First-principles data

Compound, Space group, Case, Theory, Remark, Result
Sr2Au4ZnSi3, "C222, no. 21", "Sn(Si) (5-fold site), 1 in every 9 substituted", DFT-HSE06, -, electronic density of states near the Fermi level (within about 0.4 eV) 0.322 states/eV per atom
CdHgS2(110), "I-42d, no. 122", 8.3 Å thick film, DFT-r2SCAN, -, electron affinity (EA) 4.53 eV
VPt3S2Se6, "Pm, no. 6", "two-dimensional structure, thickness 1 layer", HSE12s, -, theoretical band gap 1.00 eV
Fe3Co3Ni4, "P3m1, no. 156", "Cu(Ni) (next to 3 Fe and 9 Ni), 25% Cu-doped", DFT-HSE06, -, electronic density of states near the Fermi level (within about 0.4 eV) 0.391 states/eV per atom; degree of spin polarisation around E_F -42.32 %; net magnetic moment of the simulation cell (spin only) 17.88 μ_B; largest single-site spin moment (m_max) 3.330 μ_B
Cs2TlCl5, I4mm, "(100) surface, 11.6 Å film", HISS+SOC, -, theoretical minimum vertical band gap 4.102 eV
WCrB(100), "Immm, no. 71", 4.6 Å thick film, DFT-r2SCAN, -, electron work function 4.56 eV
CuH3NCl, "I213, no. 199", -, DFT-HSE06, -, theoretical max. energy gap near E_F 3.584 eV; theoretical ε(lowest unoccupied) − ε(highest occupied) 3.584 eV
Al4N2PAs(11-20), "P3m1, no. 156", 7.0 Å thick film, DFT-PBEsol, -, surface formation energy 0.39 J/m2
Hf3TiO8, Pm, "La substituting for Hf (site 3 of 3), 1 in 12", DFT-r2SCAN, -, net magnetic moment of the simulation cell (spin only) 1 μ_B; largest single-site spin moment (m_max) 0.468 μ_B
Ti3Cu2, I4/mmm, "(110) surface, 4.3 Å film", PET-MAD-S 1.6 (machine-learned potential), -, surface formation energy 1.88 J/m2
CrGa2AlO6, "R3, no. 146", -, r²SCAN+rVV10, -, largest single-site spin moment (m_max) 2.556 μ_B
Cd2Hg8SeS3Te6, Pm, -, DFT-r2SCAN, -, ΔH_mix relative to CdHg4Se2Te3 (R3m) and CdHg4S2Te3 (R3m) -0.151 meV atom⁻¹
YCuSTe(010), "P21/c, no. 14", 11.0 Å thick film, r²SCAN+rVV10, -, surface formation energy 1.02 J/m2
thortveitite (Sc2Si2O7), "C2/m, no. 12", "Li(Sc), 1 in every 8 substituted", DFT-HSE06, -, theoretical max. energy gap near E_F 4.104 eV; theoretical ε(lowest unoccupied) − ε(highest occupied) 2.067 eV; net magnetic moment of the simulation cell (spin only) 2 μ_B; largest single-site spin moment (m_max) 0.613 μ_B
TiAl3, R-3m, "neutral Ti vacancy, 36-atom cell, Ti-rich", DFT-PBEsol, -, defect formation energy 2.41 eV
Mo12Sn3Pb, Fm-3, -, PET-OMat-S (machine-learned potential), -, "Hill shear modulus 97.19 GPa; VRH Young's modulus 251.4 GPa; highest zone-center phonon frequency of the computed cell 250.7 cm^-1; ΔH_mix relative to Mo3Sn (Pm-3n) and Mo3Pb (Pm-3n) 0.814 meV atom⁻¹; ν_H 0.293; speed of sound (longitudinal, polycrystalline) 5.602 km s⁻¹"
DyCoIn5, P4/mmm, "Cd substituting for In (12-fold site), 1 in 20", DFT-PBEsol, doubtful, net magnetic moment of the simulation cell (spin only) 18.37 μ_B
Na3WO4Cl, "P4/nmm, no. 129", "P(O), 1 in every 16 substituted", DFT-HSE06, -, substitutional energy 5.70 eV
Cs4IrS4, "C2/m, no. 12", -, DFT-r2SCAN, not the ground state, volume 36.0 Å³/atom
Hf2TaSe4Te2, "P3m1, no. 156", -, r²SCAN+D3(BJ), -, unit-cell parameter a 3.732 Å; c lattice constant 19.28 Å
Nb5Fe(100), "Cmmm, no. 65", 4.5 Å thick film, MEAM (force field), -, surface formation energy 2.16 J/m2
Ag2PdSn, "P-6m2, no. 187", -, DFT-r2SCAN, -, unit-cell parameter a 3.040 Å; c lattice constant 9.426 Å; calculated density 9.703 g/cc; ⟨d_NN⟩ 2.856 Å; minimum atomic pair distance r_min 2.795 Å
Hf2InC MAX phase, -, "neutral V(C), 32-site supercell, all Δμ = 0 relative to the elemental phases", PET-OMat-S (machine-learned potential), -, defect formation energy 3.37 eV
SrZn, "Pnma, no. 62", -, DFT-HSE06, doubtful: it includes the strain energy of another functional's geometry, heat of formation -0.16 eV per atom
Li2TiO3(010), "C2/c, no. 15", 8.6 Å thick film, DFT-r2SCAN, -, ionization potential (IP) 6.68 eV
Ga6PAs5, Pm, -, DFT-HSE06, -, theoretical max. energy gap near E_F 1.597 eV; theoretical ε(lowest unoccupied) − ε(highest occupied) 1.597 eV
Sc8CAs3S3, R-3m, "Si substituting for As, 1 in 6", DFT-r2SCAN, -, substitutional energy 1.83 eV
MoRh2Al, "P4/mmm, no. 123", "neutral O(i), 32-site supercell, all Δμ = 0 relative to the elemental phases", rSCAN, doubtful: it includes the strain energy of another functional's geometry, defect formation energy 0.50 eV
Ga5Al3N7P, P3m1, "In substituting for Ga (site 3 of 5), 1 in 15", PET-OMAD-S (machine-learned potential), -, substitutional energy 1.38 eV
HgAl2SeTe3, "P1, no. 1", "neutral V(Te) (site 1 of 3), 35-site supercell, all Δμ = 0 relative to the elemental phases", DFT-r2SCAN, -, defect formation energy 2.04 eV
Hf2ZrTiN2, "Amm2, no. 38", "neutral Hf(Zr), 24 atoms per supercell", DFT-r2SCAN, -, average outward relaxation of the first-neighbor shell around the defect -0.025 Å; largest displacement of a host atom 0.027 Å
GdNi4As2, P42/mnm, "(001) surface, 9.3 Å film", HSE12s, -, theoretical band gap 0.00 eV